First-principles data

Formula, Symmetry, Theory, Remark, Enthalpy of mixing ΔH_mix from the I41/a end members HfGeO4 and TiGeO4 [meV per atom]
ordered Hf0.5Ti0.5GeO4, "I-4, no. 82", optB88-vdW, doubtful: it includes the strain energy of another functional's geometry, 12.12